Formula  Symmetry  Case  Functional  Remark  Result
pristine anatase TiO2(101)  -  surface Ti atom (bonded to 5 O, and to N of the adsorbate; 0.7 Å below the adsorbate-free surface's top heavy atom) beside intact adsorbed HNMe2, coverage 0.86 per nm²  r2SCAN ΔSCF on r2SCAN+rVV10 geometries  its calibration, in a metal, may not carry over; less sure for a transition metal in a compound  Ti 2p3/2 binding energy (referenced to the vacuum level of the adsorbate-free surface, calibrated to one measured line) 463.33 eV
sapphire (alumina)  -  Mg_Al–Cu_i, charge -1, spin 1/2, about C3 symmetry, nucleus: O with 3 Al at 1.79 to 1.88 Å and 1 Cu at 2.14 Å, 2.38 Å from the atom with the most spin, mean of 3 alike  r2SCAN on HSE06 geometries  this charge is never the stable one  spin density integrated over the atom's Voronoi cell 0.106 electrons
perovskite SrTiO3:Ca,Hf (2 Ca_Sr + 2 Hf_Ti per 8 f.u.)  -  one quasi-random cell, stress-free, space group P1  r2SCAN+rVV10  not checked against measurements  mean bond distance around Ca 2.552 Å; d_min of Ca bonds 2.354 Å; effective coordination number (ECoN) of Ca 8.1; maximum atomic displacement of Ca relative to its ideal position 0.33 Å; mean bond distance around Sr 2.689 Å; d_min of Sr bonds 2.458 Å
hydroxylated hexagonal La2O3(0001), with 10.0 OH per nm²  -  C atom (in C4H12N2Zr; bonded to 3 H and N; one of 4 alike) of the adsorbed product of the step O-H* + O-Zr(NMe2)3* → (O)2Zr(NMe2)2* + HNMe2 (earlier: Zr(NMe2)4 binds at O-H and loses NMe2 as HNMe2), coverage 0.83 per nm²  r2SCAN ΔSCF on r2SCAN+rVV10 geometries  not checked against measurements; one of several forms of this termination; the surface is metastable, as it has a lower form; the product may have lower forms  initial-state part of the C 1s shift (relative to C bonded to 3 H and N in gaseous Zr(NMe2)4, a mean over 8 such atoms) -0.85 eV
(CH3)2NNH2 adsorbed on Mo(110) precovered with 10.7 F per nm²  -  1.12 nm² cell  r2SCAN+rVV10//rev-vdW-DF2  the same calculation in rev-vdW-DF2 missed its lab check on clean surfaces; the layer rearranges into a higher form than its reference, and a lower one may exist; the layer has a lower arrangement that the search missed  Ead (negative = bound) -2.11 eV; weakening of adsorption relative to the clean surface (positive if weaker) -0.14 eV
amorphous NbN with one added Hf atom  -  relaxed from the largest voids, mean over sites  r2SCAN meta-GGA  a learned potential made the glass  q_Bader(Hf) at the lowest-barrier saddle point 1.94 e; Bader atomic volume of Hf at the saddle point of the lowest-barrier jump 12.4 Å3; magnetic moment of Hf at the easiest hop's saddle 0 Bohr magnetons; nearest-neighbour distance of Hf at the saddle point of the lowest-barrier hop 2.09 Å
shorted Hf0.5Zr0.5O2-based FeCAP (Pca21 phase, (001) orientation) with CoSi2(001) electrodes terminated by silicon  -  8 cation planes thick, ordered alloy, fluorite-type CoSi2 strained to fit the film, abrupt single-domain model, polarization counted from cubic fluorite, with 1/2 O removed and 1/2 F added for each outermost cation at its top interface, polarized toward the top interface  PBEsol on r2SCAN+rVV10 geometries  not checked against measurements; the electrode is strained by up to 5.1%  change in electron barrier height at the top interface relative to the stoichiometric interface 0.30 eV
orthorhombic ordered Mg0.5Zn0.5O  Pmc2_1, #26  C_Mg defect, an ordered alloy  r2SCAN with HSE06 band edges  a charge may not be stable; the host's gap may be too narrow  E(2+/0) - E_VBM 3.30 eV; E_CBM - E(2+/0) 0.57 eV
cubic cobalt monosilicide  P2_13, #198  free-standing 1.75 nm thick (100) film, 32 atomic layers, both faces Co/Si-terminated and cut 0.87 Å above the next Co/Si layer, with 5.2 F atoms/nm² adsorbed in an ordered layer on the top face, 300 K, current along the less conductive in-plane <100> axis  r2SCAN meta-GGA  not checked against measurements; magnetic here, unlike the bulk, perhaps spuriously; functionals differ widely on its moments  width-normalized ballistic conductance at ΔEF = -0.2 eV 4.14 G₀/nm; width-normalized ballistic conductance at ΔEF = -0.1 eV 3.11 G₀/nm; width-normalized ballistic conductance at ΔEF = +0.1 eV 3.37 G₀/nm; width-normalized ballistic conductance at ΔEF = +0.2 eV 3.53 G₀/nm
H–Si(110) (one Si–H bond per top-layer atom)  -  O atom (in HO4Ru; bonded to Ru, and to Si of the surface; O-Ru 1.99 Å, O-surface Si 1.63 Å) of reacted RuO4 (split into HO3Ru (with H from the slab, on Si) and O (on Si)), coverage 0.80 per nm²  r2SCAN ΔSCF on r2SCAN+rVV10 geometries  its lab check passed, but had no case like this; other products may be lower  O 1s binding energy (referenced to the vacuum level of the adsorbate-free surface, calibrated to one measured line) 533.69 eV
MoO2Br2* → MoOBr2* + O* on Mo-precovered, Si-terminated Mo3Si(110) (17.7 Mo/nm²)  -  1.35 nm² cell  rev-vdW-DF2  this method missed its lab check on clean surfaces' barriers; it may split as it lands; the barrier may be too high, as the path starts above the reactants' lowest state  forward activation barrier from the adsorbed reactant 0.43 eV
fluorinated (001) surface of monoclinic HfO2 with a bridging F coverage of 7.6 nm⁻²  -  N atom (bonded to 2 C and Si, and to Hf of the surface) of intact adsorbed SiMe3(NMe2), coverage 0.95 per nm²  r2SCAN+rVV10  one of several forms of this termination; the surface is metastable, as it has a lower form  bonded N–C distance 1.49 Å; bonded N–Si distance 1.84 Å; r(N_ads–Hf_surf) 2.49 Å; Δz above the uppermost heavy atom of the adsorbate-free surface 1.5 Å
amorphous Ga-Zn mixed oxide with a molar Ga-to-Zn ratio of 1:5  -  O atom (bonded to 4 Zn; to 5 Zn without the defect; 2.85 Å from the defect) at an O vacancy with one H 2.6 Å away (charge -1; as H on metal; the missing O was bonded to 1 Ga and 2 Zn; the metals nearest to the vacant site are Zn at 1.4 Å, Zn at 1.5 Å, Zn at 1.8 Å, Ga at 2.5 Å and Zn at 2.9 Å)  HSE06 on r2SCAN geometries  such values missed their lab check; a learned potential made the glass; it may ionize in a larger cell; metals trap two of the electrons, and in HSE06 such forms are almost never as stable as charge +1; the sign means little, as η is near 1  ¹⁷O quadrupole coupling constant (C_Q) 2.28 MHz
one Ne atom on free-standing graphene with a trivacancy  -  -  rev-vdW-DF2 on r2SCAN+rVV10 geometries  r2SCAN+rVV10 missed its lab check on the few such cases measured; partly strain, at r2SCAN+rVV10's lattice constant  ΔETS for permeation (vs. free gas) 2.82 eV
acetic acid adsorbed on bare GaSb(110)  -  coverage 0.63 per nm², intact  r2SCAN+rVV10  -  adsorbate net charge from Bader analysis -0.04 e; ΔE_vac on adsorption -0.47 eV
monoclinic zirconia  -  Ge_Zr–N_O, charge 0, spin 1/2, on the O site with 3 Zr at a mean 2.09 Å, about C1 symmetry, nucleus: Zr with 6 O at 2.03 to 2.27 Å and 1 N at 2.28 Å, 2.28 Å from the atom with the most spin  HSE06 hybrid DFT  this charge is never the stable one; the isotropic part is numerically unsure by about 3 MHz; the isotropic part lacks core polarization  ⁹¹Zr hyperfine interaction tensor eigenvalue closest to zero 12.6 MHz; A(⁹¹Zr) principal value (middle in magnitude) 14.1 MHz; largest-magnitude principal value of the ⁹¹Zr hyperfine tensor 15.9 MHz
Zr silicate Zr-O scission by HF2⁻ (Zr(OSiH3)2(OH)-OSiH3 cluster, aqueous phase)  -  3 further explicit waters, etchant at 1 mol/L, an alternative to the lowest path found, a path on which the metal first binds the new group  LC-ωPBE-D3(BJ)/SMD//B3LYP-D4  this method missed its lab check; the metal has fewer neighbors than in many solids, so may react far more easily than its film; the metal may hold too few waters; ωB97M-V's barriers on metals are below measured ones; forms with a further bridge, which can be much lower, were left out  Gibbs free energy of activation ΔG‡ at 25 °C for the greatest climb from the reactants or any previously reached minimum 83.5 kJ/mol
reaction Ni(iPr-amd)2* → Ni(CH3CH(CH3)NC(CH3)NC(CH3)CH3)(iPr-amd)* + H* on Al-terminated Ni2Al3(10-11)  -  iPr-amd: N,N'-diisopropylacetamidinate  rev-vdW-DF2  this method missed its lab check; the barrier may be far too high, as the path may not begin at the reactant's lowest pose  forward activation barrier from the adsorbed reactant 1.53 eV; transition-state energy referenced to the vapor-phase reactant -3.66 eV
the reaction CH2N* → CH2* + N* on Al-terminated D023-ZrAl3(110)  -  -  optB88-vdW//rev-vdW-DF2  not checked against measurements  ΔEr (each adsorbed species calculated separately) -0.73 eV
otherwise H-covered diamond(111)  -  reaction PH2* → PH* + H* (decomposition of an adsorbed fragment; the group's H moves to a surface C atom that is two bonds from its site) at two neighbouring top atoms (C-PH2 and bare C), 0.88 nm² cell  transition-state theory on rev-vdW-DF2//r2SCAN+rVV10  r2SCAN+rVV10 missed its lab check on barriers  base-10 logarithm of the rate constant in s⁻¹ for crossing the activation barrier at 700 °C 12.0; base-10 logarithm of the rate constant in s⁻¹ for crossing the activation barrier at 900 °C 12.1; base-10 logarithm of the rate constant in s⁻¹ for crossing the activation barrier at 1100 °C 12.2
cubic niobium  Im-3m, #229  dissolved Ag  PBEsol on r2SCAN geometries  the same calculation in r2SCAN missed its lab check on differences between solutes  Q_vac (equilibrium, from the most stable site) 3.56 eV
Sc,Cl-codoped polar orthorhombic Hf0.5Zr0.5O2 (Pca2₁) with Sc on 6.25% of cation sites and Cl on 3.12% of anion sites  -  stress-free, one quasi-random Hf15Zr15Sc2O62Cl2 cell, lowest unconstrained path found for polarization reversal in 32 formula units  HSE06 on r2SCAN+rVV10 geometries  -  calculated band gap Eg (at the transition state) 5.44 eV
normal As–As bond plus one extra H atom near the interface of Al2O3 with As-terminated GaAs(001)  -  1.0 Å into the GaAs from interface 1, the upper As-terminated (001) face of GaAs against Al2O3  HSE06 hybrid DFT  one site in one model; a metastable level; this method missed its lab check  defect transition level (0/-1) above EV of GaAs 0.18 eV
Sn at the Σ3 symmetric tilt boundary with (111) boundary plane and [1-10] tilt axis in fcc Ir  -  one solute atom per 0.77 nm²  r2SCAN meta-GGA  not checked against measurements  E_seg^FS (substitutional site in bulk Ir → as-cleaved surface site, negative = bound) -2.04 eV